DFT results

We ran Stillinger-Weber (force field) on ordered HgSe0.2Te0.8 (Cm) ((001) biaxial strain, ε = -0.5%) and found that its energy relative to the unstrained cell is 0.319 meV/atom and its mean in-plane stress, positive in tension is -0.308 GPa.
When ordered CdS0.6Se0.4 (R3m) ((0001) biaxial strain, ε = +1%) is calculated with PET-OMAD-S+D3(BJ) (machine-learned potential), the energy relative to the unstrained cell is 1.386 meV/atom and the mean in-plane stress, positive in tension is 0.887 GPa.
When NaCuO (I4/mmm) ((001) biaxial strain, ε = -1%) is calculated with MACE-MPA-0 (machine-learned potential), the energy relative to the unstrained cell is 1.052 meV/atom and the mean in-plane stress, positive in tension is -1.104 GPa.
We ran SevenNet-0 (machine-learned potential) on Ga5P2AsSb2 (Cm) (under uniaxial strain of -1.5% in the [001] direction) and found that its energy relative to the unstrained cell is 1.180 meV/atom and its uniaxial stress, positive in tension is -1.014 GPa.
We ran GFN1-xTB (tight binding) on Ga4AlP5 (Cm) (-1% biaxial strain in the (001) plane) and found that its energy relative to the unstrained cell is 1.753 meV/atom and its mean in-plane stress, positive in tension is -1.276 GPa.
When ordered Mg0.5Zn0.5O (Pmn21) ((001) biaxial strain, ε = -1%) is calculated with PET-OMAD-S (machine-learned potential), the energy relative to the unstrained cell is 1.631 meV/atom and the mean in-plane stress, positive in tension is -2.169 GPa.
When Fe3Co2Mn (P-3m1) (+2% biaxial strain in the (10-10) plane) is calculated with PET-OMat-S (machine-learned potential), the energy relative to the unstrained cell is 9.155 meV/atom and the mean in-plane stress, positive in tension is 6.125 GPa.
We ran PBEsol on ordered Ge0.75Si0.25 (P-6m2) (under uniaxial strain of -1% in the [0001] direction) and found that its energy relative to the unstrained cell is 1.093 meV/atom and its uniaxial stress, positive in tension is -1.611 GPa.
We ran LDA on a nanosheet of ZrMo2O8 (in-plane ε_xx = ε_yy = +0.5%) and found that its energy relative to the unstrained cell is 0.359 meV/atom and its mean in-plane stress, positive in tension is 0.423 N/m.
We ran PET-OMAD-S (machine-learned potential) on AgInSe2 (P4/nmm) ((001) biaxial strain, ε = -1.5%) and found that its energy relative to the unstrained cell is 3.232 meV/atom and its mean in-plane stress, positive in tension is -1.510 GPa.
We ran MACE-MPA-0 (machine-learned potential) on ZnSnO3 (C2/m) (shear strain of +1.5% between the [100] and [010] directions) and found that its energy relative to the unstrained cell is 0.581 meV/atom and its shear stress is 0.972 GPa.
We ran PBEsol on tetragonal perovskite BaTiO3 ((001) biaxial strain, ε = -1%) and found that its energy relative to the unstrained cell is 2.546 meV/atom and its mean in-plane stress, positive in tension is -3.108 GPa.
We ran PET-OMat-S (machine-learned potential) on TiTaWCo9 (P3m1) (uniaxially strained by +2.4% along [0001], zero transverse strain) and found that its energy relative to the unstrained cell is 8.887 meV/atom and its uniaxial stress, positive in tension is 9.656 GPa.
We ran MACE-MPA-0 (machine-learned potential) on a nanosheet of MoTe2 (in-plane ε_xx = ε_yy = +1%) and found that its energy relative to the unstrained cell is 2.896 meV/atom and its mean in-plane stress, positive in tension is 1.263 N/m.
When Bi2RuFeO6 (R3) (+1.2% biaxial strain in the (0001) plane) is calculated with MACE-MPA-0 (machine-learned potential) (remark: not the ground state), the energy relative to the unstrained cell is -1.828 meV/atom and the mean in-plane stress, positive in tension is 0.709 GPa.
When SnSSe (P2/m) (under uniaxial strain of +3% in the [001] direction) is calculated with MACE-MPA-0+D3(BJ) (machine-learned potential), the energy relative to the unstrained cell is 6.383 meV/atom and the uniaxial stress, positive in tension is 2.812 GPa.
We ran SevenNet-l3i5 (machine-learned potential) on VFe2Al (Fm-3m) (+2% biaxial strain in the (110) plane) and found that its energy relative to the unstrained cell is 7.211 meV/atom and its mean in-plane stress, positive in tension is 4.947 GPa.
We ran WC on RbLaS2 (R-3m) ((0001) biaxial strain, ε = +1%) and found that its energy relative to the unstrained cell is 1.294 meV/atom and its mean in-plane stress, positive in tension is 0.845 GPa.
We ran PBEsol on ordered Ge1.5Si1.5N4 (C2) ((001) biaxial strain, ε = +1.6%) and found that its energy relative to the unstrained cell is 7.707 meV/atom and its mean in-plane stress, positive in tension is 7.310 GPa.
When Ga5AsSb4 (I-4m2) (+2% biaxial strain in the (110) plane, other dimensions held) is calculated with PBE, the energy relative to the unstrained cell is 6.942 meV/atom and the mean in-plane stress, positive in tension is 1.972 GPa.
When Na3NbO8 (I-42m) ((001) biaxial strain, ε = -1%) is calculated with PET-OMAD-S (machine-learned potential), the energy relative to the unstrained cell is 1.053 meV/atom and the mean in-plane stress, positive in tension is -1.407 GPa.
We ran CHGNet 0.3.0 (machine-learned potential) on In3AlP2As2 (Cm) (+4.5% biaxial strain in (100), no Poisson relaxation) and found that its energy relative to the unstrained cell is 30.98 meV/atom and its mean in-plane stress, positive in tension is 4.018 GPa.
We ran PET-OMAD-S (machine-learned potential) on ZrSiC2 (P63mc) (-2% biaxial strain in the (0001) plane) and found that its energy relative to the unstrained cell is 9.507 meV/atom and its mean in-plane stress, positive in tension is -6.037 GPa.
When CoAgCu3 (Imm2) (under uniaxial strain of -0.5% in the [010] direction) is calculated with EAM (force field) (remark: doubtful: it relaxed to a cell whose proportions differ from the given one's by over 8%), the energy relative to the unstrained cell is 0.026 meV/atom and the uniaxial stress, positive in tension is -0.125 GPa.